Calculated properties

Formula, System, Theory, Remark, Result
N on O's site with added F near the interface of amorphous HfO2 on amorphous In2O3, 2.3 Å into the amorphous In2O3 from interface 1, hybrid DFT (HSE06), one site in one model; its depth differs with its charge, "spin-only total magnetic moment of the supercell, charge state +5 1 Bohr magnetons; largest atomic Hirshfeld spin population, on N, charge state +5 0.44 Bohr magnetons"
single CO on free-standing 1L 1H-MoS2 (one molecule) with a one-ring hole of three Mo and three S columns, chemisorbed, HSE06-D3(BJ) on r2SCAN+rVV10 geometries, "one such state, which may not be the lowest", "total spin moment Ms 0.00 Bohr magnetons; maximum magnitude of an atomic moment opposed to the main moment, PAW-sphere integrated 0.88 Bohr magnetons; largest site-projected magnetic moment, absolute value within its PAW sphere 1.12 Bohr magnetons; calculated Γ-point energy gap Eg in a supercell with 72 sheet atoms 0.73 eV"
substitutional Zn on an Al site near the amorphous Al2O3/amorphous InGaZn4O7 interface, "z = 0.9 Å into a-Al2O3 (z = 0 at interface 2), bonding neighbors: 5 O", hybrid DFT (HSE06), one site in one model, "spin-only total magnetic moment of the supercell, charge state 0 1 Bohr magnetons; shortest interatomic distance from the Zn atom to a bonded neighbour, O, charge state 0 1.967 Å; IAO charge of the Zn atom, charge state 0 1.54 e; largest atomic Hirshfeld spin population, on O, charge state 0 0.68 Bohr magnetons"
an O vacancy with added 2 H near the interface of amorphous SiO2 on amorphous InGaZnO4, 3.1 Å into the amorphous InGaZnO4 from interface 2, hybrid DFT (HSE06), one site in one model, "spin-only total magnetic moment of the supercell, charge state +2 0.00 Bohr magnetons"
Si_i near the SiO2/Si3N4 interface, "2.3 Å inward from interface 1 in amorphous Si3N4, bonded to 2 N at q = +2 and to 1 N + 3 Si at q = -2", hybrid DFT (HSE06), one site in one model, "spin-only total magnetic moment of the supercell, charge state -1 1 Bohr magnetons; shortest interatomic distance from the Si atom to a bonded neighbour, N, charge state -1 1.673 Å; IAO charge of the Si atom, charge state -1 0.23 e; largest atomic Hirshfeld spin population, on Si, charge state -1 0.41 Bohr magnetons"
Si on Al's site near the interface of Al2O3 on Si(001), "depth 2.5 Å in a-Al2O3 from interface 2, the lower face of Si(001), with 4 O nearest neighbours", hybrid DFT (HSE06), one site in one model, "spin-only total magnetic moment of the supercell, charge state +1 0.00 Bohr magnetons; shortest interatomic distance from the Si atom to a bonded neighbour, O, charge state +1 1.594 Å; IAO charge of the Si atom, charge state +1 1.80 e"
oxygen-vacancy–nitrogen complex near the interface of an amorphous La2O3 film on amorphous SiO2, 0.5 angstroms inside the La2O3 (amorphous) from interface 1, hybrid DFT (HSE06), one site in one model, "spin-only total magnetic moment of the supercell, charge state 0 1 Bohr magnetons; shortest interatomic distance from the N atom to a bonded neighbour, Si, charge state 0 1.698 Å; IAO charge of the N atom, charge state 0 -0.74 e; largest atomic Hirshfeld spin population, on N, charge state 0 0.77 Bohr magnetons"
O dangling bond (backed by one Si) with added F near the interface of SiO2 on Si(001) (model 2), 3.8 angstroms inside the SiO2 (amorphous) from interface 2, hybrid DFT (HSE06), one site in one model, "spin-only total magnetic moment of the supercell, charge state 0 0.00 Bohr magnetons; shortest interatomic distance from the F atom to a bonded neighbour, O, charge state 0 1.417 Å; IAO charge of the F atom, charge state 0 -0.13 e"
interstitial O near the orthorhombic Hf0.5Zr0.5O2(100)/amorphous SiO2 interface, "1.6 Å into the orthorhombic Hf0.5Zr0.5O2 from interface 2, bonded to 2 Hf + 1 O + 1 Zr at charge +2, bonded to 1 Hf + 2 Zr at charge -2", hybrid DFT (HSE06), one site in one model; the defect moves or rebonds away from this site, "spin-only total magnetic moment of the supercell, charge state -1 1 Bohr magnetons; shortest interatomic distance from the O atom to a bonded neighbour, Hf, charge state -1 1.986 Å; IAO charge of the O atom, charge state -1 -0.76 e; largest atomic Hirshfeld spin population, on O, charge state -1 0.81 Bohr magnetons"
"regular As–As bond with a single additional O atom, near the Al2O3/As-terminated In0.5Ga0.5As(001) interface", "d = 1.2 Å into In0.5Ga0.5As, interface 1: upper As-term. In0.5Ga0.5As(001)/Al2O3", hybrid DFT (HSE06), one site in one model, "spin-only total magnetic moment of the supercell, charge state 0 0.00 Bohr magnetons; shortest interatomic distance from the O atom to a bonded neighbour, Al, charge state 0 1.703 Å; IAO charge of the O atom, charge state 0 -0.88 e"
In_P point defect near the Al2O3/In-terminated InP(001) heterointerface, "4.7 Å into the InP from interface 2, the lower cation-terminated (001) face of InP against Al2O3, at a site bonded to 4 In", hybrid DFT (HSE06), one site in one model, "spin-only total magnetic moment of the supercell, charge state +4 0.00 Bohr magnetons; shortest interatomic distance from the In atom to a bonded neighbour, P, charge state +4 2.623 Å; IAO charge of the In atom, charge state +4 0.21 e"
Nb_ad on free-standing ML 2H-WS2, -, hybrid DFT (HSE06), "the same atoms are lower as another defect; such sites, shapes and spins missed their lab check", "spin magnetic moment per supercell, charge state -1 4 Bohr magnetons; nearest-neighbour Nb–S distance in charge state -1 2.29 Å; Δz of Nb above the outermost atomic plane (q = -1) 1.31 Å; Nb Bader charge, charge state -1 0.97 e"
O-vacancy defect near the interface of an amorphous Al2O3 film on amorphous SiO2, "z = 3.2 Å into a-Al2O3 (z = 0 at interface 2), bonding neighbors: 3 Al", hybrid DFT (HSE06), one site in one model, "spin-only total magnetic moment of the supercell, charge state +1 1 Bohr magnetons; minimum aluminum–aluminum separation across the vacancy in the +1 charge state 3.26 Å; largest atomic Hirshfeld spin population, on Al, charge state +1 0.48 Bohr magnetons"
Si4O5N2 on Si(001), "Si dangling bond (backed by three Si, a centre of the Pb family) with added SH near the interface, 0.9 Å into the Si from interface 1", hybrid DFT (HSE06), one site in one model; the passivant also bonds to other atoms, "spin-only total magnetic moment of the supercell, charge state +1 1 Bohr magnetons; largest atomic Hirshfeld spin population, on Si, charge state +1 0.16 Bohr magnetons"
interstitial O near the orthorhombic Hf0.5Zr0.5O2(100)/amorphous Al2O3 interface, "2.4 Å from interface 1 in a-Al2O3, bonded to 4 Al for q = 0 and to 3 Al for q = -2", hybrid DFT (HSE06), one site in one model, "spin-only total magnetic moment of the supercell, charge state 0 0.00 Bohr magnetons; shortest interatomic distance from the O atom to a bonded neighbour, Al, charge state 0 1.859 Å; IAO charge of the O atom, charge state 0 -0.89 e"
a Ge vacancy near the interface of HfO2 on Ge(001), "4.7 Å into the Ge from interface 1, the upper (001) face of Ge against HfO2, at a site bonded to 4 Ge", hybrid DFT (HSE06), one site in one model, "spin-only total magnetic moment of the supercell, charge state -3 1 Bohr magnetons; minimum germanium–germanium separation across the vacancy in the -3 charge state 3.03 Å; largest atomic Hirshfeld spin population, on Ge, charge state -3 0.18 Bohr magnetons"